First-principles data

We ran r2SCAN+U on CuFeLi2O4 [I-4m2, tetragonal] and found that its formation enthalpy is -1.63 eV/atom. We ran r2SCAN on Li3Fe3GeAs2 [P-62m] and found that its formation enthalpy is -0.33 eV/atom. We ran r2SCAN on ZnGeTeO6 [P42nm] and found that its formation enthalpy is -1.43 eV/atom. When PtCo<sub>5</sub> [No. 155] is calculated with r2SCAN, the formation enthalpy is -0.03 eV/atom. We ran r2SCAN+U on CrSO<sub>4</sub>F [No. 85] and found that its formation enthalpy is -2.02 eV/atom. When Fe<sub>3</sub>Cs<sub>3</sub>O<sub>4</sub>F<sub>4</sub> [No. 81] is calculated with r2SCAN+rVV10, the formation enthalpy is -2.25 eV/atom. We ran PBE on U<sub>3</sub>P<sub>3</sub>S [No. 161] and found that its formation enthalpy is -1.11 eV/atom. When BaF7Nb [P21/m, monoclinic] is calculated with r2SCAN, the formation enthalpy is -3.74 eV/atom.